Calculated properties

[r2SCAN+rVV10] C8H20NiO8 in P-1: magnetic moment per atom = 0.00 μ_B/atom
[r2SCAN meta-GGA] UPb3 in Pm-3m: magnetic moment per atom = 0.00 μ_B/atom
[r2SCAN+U] NiZn₂Na₃F₉ in P3̄m1: magnetic moment per atom = 0.00 μ_B/atom
[r2SCAN meta-GGA] Ag₂Sr₅ in C2/c: magnetic moment per atom = 0.03 μ_B/atom